compound  space group  system  functional  remark  result
isolated neutral S–Se atom pair  -  lowest-lying state found, central collision (b = 0), energy in the centre-of-mass frame  scalar-relativistic r2SCAN  not checked against measurements  distance of closest approach at 1000 eV 0.514 angstrom; distance of closest approach at 3000 eV 0.3392 angstrom
cleavage of the Si–N bond of the silicon nitride cluster model Si(NH2)3-N(SiH3)2 by NH3 in aqueous solution  -  associative attack at 1 molar etchant, with 3 more water molecules included explicitly  r2SCAN-D4/SMD//B3LYP-D4  this method missed its lab check  Gibbs energy change ΔG for forming the prereaction complex from the separated reactants at 25 °C 16.7 kJ/mol; relative Gibbs energy of TS1 (Si-O bond forming and H transfer, 25 °C, separated reactants taken as zero) 83.6 kJ/mol; free energy of intermediate 1 (adduct) at 25 °C with respect to the separated reactants -1.2 kJ/mol; second-intermediate free energy referenced to the free reactants (adduct, 25 °C) 58.9 kJ/mol; TS3 free energy vs. free reactants (H transfer with Si-N bond rupture, 25 °C) 105.0 kJ/mol; relative free energy of the product complex (PC) at 25 °C, with the sum of the isolated reactants set to zero 13.6 kJ/mol
otherwise H-covered Si(110)  -  band of the rock of SiH3 bonded to Si (2 modes per cell) at the reacting site before the step SiH3* → SiH* + H2(g) (at two bonded surface atoms (Si-SiH3 and Si-H)), 1.3 nm² cell  r2SCAN+rVV10  -  ω_harm (intensity-weighted mean) 524 cm⁻¹; ν̃_harm with H replaced by ²H 415 cm⁻¹
substitutional Cl at the O site in an amorphous HfO2 stack between TiN(001) electrodes with 5.2 extra O/nm²  -  distance to the outermost electrode plane 2.3 Å, interface 1, neighbours: 1 Hf, 1 Ti, sheet density 8.6×10¹³ cm⁻²  DFT-r2SCAN  one site in one model; only its sign was checked against measurements  change in electron barrier height, ΔΦB,n (positive = higher EWF) -0.04 eV
methylated amorphous SiO2 (a model of SiOCH), with 2.8 Si-CH3 and 1.4 OH per nm²  -  triethylaluminium adsorbed, 1.45 nm² cell  optB88-vdW//r2SCAN+rVV10  not checked against measurements; one patch of a glass that a learned potential made; the slab may have a lower form  molecular ΔE_ads (negative for binding) -1.21 eV
amorphous phase of In-Ga-Zn-O with 3:2:1 cation stoichiometry  -  O atom (neighbours Ga at 1.82 Å (which has 4 O), In at 2.11 Å (6 O), In at 2.21 Å (4 O); 2.77 Å from the defect) at interstitial H (charge -1; as H on metal; nearest metals In at 1.7 Å, Zn at 2.8 Å, In at 3.1 Å, Ga at 3.2 Å and Ga at 3.2 Å)  DFT-r2SCAN  such values missed their lab check; a learned potential made the glass; usually not the lowest form at this charge; the sign means little, as η is near 1  ¹⁷O quadrupole coupling C_Q (eQV_zz/h) -3.78 MHz; electric field gradient asymmetry parameter 0.93
InGaZnO4 (amorphous, low density, 4.75 g/cm³)  -  O atom (bonded to 2 Ga; to 2 Ga and 1 Zn without the defect; 2.36 Å from the defect) at an O vacancy holding one H (charge +1; as H on metal; the missing O was bonded to 1 In, 2 Ga and 1 Zn; nearest metals Ga at 1.9 Å, Ga at 2.2 Å, In at 2.3 Å, Zn at 2.5 Å and Ga at 3.0 Å)  HSE06 on r2SCAN geometries  such values missed their lab check; a learned potential made the glass  ¹⁷O quadrupole coupling C_Q (eQV_zz/h) -5.98 MHz
cubic gallium arsenide (GaAs)  F-43m, cubic  substitutional Ge on the Ga sublattice at an anti-phase boundary on (110), after in-plane rigid-body translation from the ideal configuration, in the +1 charge state  r2SCAN (VASP)  not checked against measurements  ΔE_seg (site adjacent to the fault plane, nearest position, negative = segregation favored) -0.381 eV